Crystal, Space group, Theory, Formation energy [eV atom⁻¹]
trigonal In4Al2NAs5, "P3m1, no. 156", N12, -0.1